Simulation summary

When an unsupported 4-cation-layer (001) slab cleaved from ferroelectric o-Hf0.5Zr0.5O2 (Pca21) (bare slab with optimized in-plane lattice, c as the polar axis, Hf planes alternating with Zr planes, areas and positive/negative faces defined as cut) is calculated with LDA on r2SCAN+rVV10 geometries (remark: not checked against measurements; the film left that phase as it relaxed, and what it became depends on the search), the excess energy per surface area (mean of both faces, relative to the crystal) is 1.152 J/m², the energy relative to the bulk monoclinic (P21/c) phase is 519.4 meV per cation and the vacuum level at the polarization's positive face minus that at its negative face is 0.00 eV.
When an unsupported 2-cation-layer (001) slab cleaved from ferroelectric o-ZrO2 (Pca21) ([001] polar axis, adsorbate-free, equilibrium in-plane lattice, areas and face polarity taken before relaxation) is calculated with HSE06 on r2SCAN+rVV10 geometries (remark: not checked against measurements; the film left that phase as it relaxed, and what it became depends on the search), the excess energy per surface area (mean of both faces, relative to the crystal) is 0.610 J/m², the energy relative to the bulk monoclinic (P21/c) phase is 571.0 meV per cation and the vacuum level at the polarization's positive face minus that at its negative face is 0.00 eV.